DFT results

With DFT-PBEsol, we obtain for RbHBrI (Pm) a CBM effective mass of 0.36 m₀.
Calculations on Zr₄TeSe₇ (P3m1) with r²SCAN+D3(BJ) yield a heat of formation of -1.5 eV/atom.
Calculations on TiAu₂Sn (P4/mmm) with DFT-PBEsol yield a bulk modulus K of 140 GPa.
With DFT-HSE06, we obtain for LaCuBi₂ (P4/nmm) (remark: doubtful) a D(E) averaged from about 0.2 eV below to about 0.2 eV above EF of 0.285 states/eV per atom.
With DFT-HSE06, we obtain for ScInSe₃ (P2₁/m) a calculated minimum direct band gap of 2.059 eV.
With optPBE-vdW, we obtain for CsK₂Au₃Bi₂ (R3̄m) a mean atomic volume of 34 Å³/atom.
Calculations on SrCuGa3 (I4mm) with DFT-PBEsol yield a ρλ perpendicular to the c-axis of 10.65 10⁻¹⁶ Ω m², a bulk resistivity × MFP, c direction of 14.87 10⁻¹⁶ Ω m², a Poisson's ratio from the Hill-averaged bulk and shear moduli of 0.267, a longitudinal wave speed cL in a polycrystal of 4.285 km/s, a vt (polycrystal) of 2.417 km/s and a Debye temperature from elastic wave velocities of 299.1 K.
Calculations on Cu2InAlS4 (I-42m) (-1.5% uniaxial strain along [001]) with PET-OMAD-S (machine-learned potential) (remark: without LO-TO splitting) yield a maximum zone-center phonon frequency (no LO-TO splitting) of 443 cm-1.
With SevenNet-0 (machine-learned potential), we obtain for SrMgAu₂Ga₂ (P3̄m1) (remark: without LO-TO splitting) a maximum zone-center phonon frequency (no LO-TO splitting) of 172 cm-1.
Calculations on La2MnZnN (P4/mmm) with DFT-PBEsol yield a magnetic moment per atom of 0.0 μ_B/atom.
Calculations on Ca₂Mg₂AsSe₂Cl (Imm2) with r²SCAN+rVV10 yield a CBM effective mass of 0.25 m₀.
With DFT-HSE06, we obtain for V₂Sn (I4/mmm) ((100) in-plane biaxial strain of +2%, no out-of-plane cell relaxation) a frequency of the lowest Γ-point optical mode (negative values denote imaginary frequencies) of 162.8 cm-1.